First-principles data

| Crystal | Space group | Case | Functional | Remark | Result | lab value |
|---|---|---|---|---|---|---|
| Ni₅InTe (nickel indium telluride) | P4/mmm | neutral point defect V_Ni (12-fold site), 28-atom supercell, elemental reference states | PBEsol | - | formation energy 0.68 eV | - |
| Ir₂Si (iridium silicide) | Pnma | point defect Sb_Ir (site 1 of 2), site fraction 1/16 | r²SCAN | - | density of states within about 0.4 eV of the Fermi level 0.447 states/eV per atom | - |
| SrAgO2 | C2/m | - | LDA | doubtful: it includes the strain energy of another functional's geometry | formation energy -1.74 eV per atom | - |
| HP-Bi₂O₃ | - | point defect As_Bi (3-fold site), site fraction 1/16 | r2SCAN+SOC | - | theoretical widest gap near the Fermi level 1.905 eV; theoretical gap between filled and empty levels 1.905 eV | undoped Bi2O3 (tetragonal): band gap 2.78 eV |
| Fr₂GeP₂ | Ibam | neutral point defect V_P, 30-atom supercell, elemental reference states | r2SCAN+D3(BJ)-ATM | - | formation energy 1.83 eV | - |
| O2I | P21/c | - | HSE06+D3(BJ) | - | theoretical widest gap near the Fermi level 2.571 eV; theoretical gap between filled and empty levels 2.571 eV | - |
| CaRhSb₂ (calcium rhodium antimonide) | P4/nmm | (101) surface, 7.9 Å thick | HSE06 | - | theoretical band gap 0.00 eV | - |
| HfVSi2O7 | C2 | neutral He interstitial, 33-atom cell, from the pure elements | r2SCAN+D3(BJ)-ATM | - | formation energy 0.56 eV | - |